crystal & symmetry & case & theory & volume [Å³/atom] \\
\hline
CdZnS2 & Ima2 & -1.5% biaxial strain in the (100) plane & r²SCAN & 22.0 \\